When SrSb4O6Br2 in I4/mmm, #139 (-0.75% biaxial strain in the (001) plane) is calculated with HSE06+D3, the cell parameter a is 3.752 Å, the cell length c is 33.02 Å, the crystal density is 5.935 g/cm3, the mean distance to the closest neighbouring atom is 2.314 Å, the distance from bromine to the closest atom in its first coordination shell is 3.077 Å and the d_max from Br to its first coordination shell is 4.230 Å.